Simulation summary

1. Mo(110) covered by one pseudomorphic Ag monolayer: DFT (PBEsol) (remark: the clean slab's structure differs between functionals; the added element's arrangement is assumed) work function 4.59 eV